Lu₄Co₂Sn₅ [C2/m] by r2SCAN → avg. 1NN shell distance (Lu site) 3.335 Å
Ta7Co6 [R-3m] by PET-OMat-S (machine-learned potential) → V/N 14.3 Å^3/atom
Fe₂In₃ [P3̄m1], +2% biaxial strain in the (0001) plane by r2SCAN → V/N 19.9 Å^3/atom
Y2Co5As2 [P4/mmm] by PBEsol → local orbital moment on the most magnetic species 0.014 μB, VRH Poisson's ratio 0.292, speed of sound (longitudinal, polycrystalline) 5.368 km/s, aggregate shear-wave velocity VS 2.909 km/s, Debye temperature from elastic wave velocities 396.0 K
Y8GaSb3Te4 [R-3m] by r2SCAN → lattice parameter along the a axis 8.720 Å, unit-cell parameter c 21.45 Å, mass per unit volume 5.844 g/cm^3, mean distance to the closest neighbouring atom 3.013 Å
Cd₅Be₂STe₆ [Cm] by PET-OMat-S+D3(BJ) (machine-learned potential) → lowest zone-centre optic mode frequency (negative when imaginary) 25.80 1/cm
CoPd₅ [Cmmm], at 7.5 GPa by TPSS (remark: doubtful: the cells may be in different spin or electronic states, so their differences needn't come from the stated change) → magnetic moment per atom 0.62 μB/atom
FePt₆Au [P4/mmm] by MACE-MPA-0 (machine-learned potential) → K0 225 GPa